- NaBiS₂ (space group R3̄m, rhombohedral), (112̄0)-oriented surface, film thickness 12.2 Å: rSCAN (remark: doubtful: it includes the strain energy of another functional's geometry) surface energy 0.47 J/m2
- YHfCoNi (space group Pmc2₁, orthorhombic), (010)-oriented surface, film thickness 10.3 Å: PBE surface energy 1.44 J/m2
- YNbO₄ (space group P2/c, monoclinic), (001)-oriented surface, film thickness 7.9 Å: MACE-MPA-0 (machine-learned potential) surface energy 0.82 J/m2
- FeSi-type RuSi (space group P2₁3, cubic), (001)-oriented surface, film thickness 9.5 Å: PET-OMat-S (machine-learned potential) surface energy 2.10 J/m2
- CrB-type VB, (001)-oriented surface, film thickness 7.4 Å: PBE surface energy 3.89 J/m2
- NiCu3 (space group R-3m), (11-20) surface, 6.2 Å film: MACE-MPA-0 (machine-learned potential) surface energy 1.77 J/m2
- δ′-Ti₂N, (001)-oriented surface, film thickness 8.8 Å: PBEsol surface energy 2.14 J/m2
- CuAu-type MgIn, (110)-oriented surface, film thickness 13.9 Å: PBEsol (remark: doubtful: it includes the strain energy of another functional's geometry) surface energy 0.70 J/m2
- Si₂CGe (space group P3m1, trigonal), (112̄0)-oriented surface, film thickness 6.8 Å: PBEsol surface energy 0.45 J/m2
- AuCuSn₂ (space group P6̄m2, hexagonal), (112̄0)-oriented surface, film thickness 8.6 Å: PBEsol (remark: doubtful: it includes the strain energy of another functional's geometry) surface energy 1.00 J/m2
- In₂GaAs₃ (space group Imm2, orthorhombic), (100)-oriented surface, film thickness 4.2 Å: PBEsol surface energy 0.48 J/m2
- RuNi₂Si₆ (space group Immm, orthorhombic), (001)-oriented surface, film thickness 11.6 Å: PBEsol surface energy 1.86 J/m2
- ordered In₀.₂Al₀.₈Sb (space group R3m, rhombohedral), (112̄0)-oriented surface, film thickness 6.6 Å: PBEsol surface energy 0.60 J/m2
- theta-Al₂O₃, (110)-oriented surface, film thickness 8.6 Å: SevenNet-0 (machine-learned potential) surface energy 1.73 J/m2; vs measured: Al2O3 (phase not stated): mean surface energy = 0.905 J/m² (face)
- ordered Sn₀.₂₅Ge₀.₇₅Te (space group Cm, monoclinic), (010)-oriented surface, film thickness 8.4 Å: PET-MAD-S 1.6 (machine-learned potential) surface energy 0.25 J/m2
- ordered Mg₀.₅Cd₀.₅S (space group P3m1, trigonal), (112̄0)-oriented surface, film thickness 6.1 Å: r2SCAN surface energy 0.56 J/m2
- ordered WGe₀.₅Si₁.₅ (space group Amm2, orthorhombic), (010)-oriented surface, film thickness 9.1 Å: PBEsol surface energy 2.35 J/m2
- fcc Co, (111)-oriented surface, film thickness 12.0 Å: PW91 (remark: doubtful: it includes the strain energy of another functional's geometry) surface energy 2.04 J/m2; vs measured: Co (Fm-3m): mean surface energy = 2.282 J/m² (high temperature, near melting point)
- AlGa2N3 (space group P-3m1), (10-10) surface, 10.3 Å film: PBEsol (remark: doubtful: it includes the strain energy of another functional's geometry) surface energy 3.43 J/m2
- PdNiGeSi (space group Pmn2₁, orthorhombic), (100)-oriented surface, film thickness 7.0 Å: rSCAN (remark: doubtful: it includes the strain energy of another functional's geometry) surface energy 1.43 J/m2
- wolframite-type ScTaO4 (space group P2/c), (001) surface, 10.2 Å film: PBE (remark: doubtful: it includes the strain energy of another functional's geometry) surface energy 1.31 J/m2
- wurtzite-derived ZnSiN₂, (100)-oriented surface, film thickness 7.9 Å: PBE (remark: doubtful: it includes the strain energy of another functional's geometry) surface energy 2.09 J/m2
- FeCo₂ (space group P3̄m1, trigonal), (0001)-oriented surface, film thickness 18.5 Å: LDA (remark: doubtful: it includes the strain energy of another functional's geometry) surface energy 2.75 J/m2
- Ga₃As₂Sb (space group P3m1, trigonal), (112̄0)-oriented surface, film thickness 6.2 Å: MACE-MPA-0 (machine-learned potential) surface energy 0.48 J/m2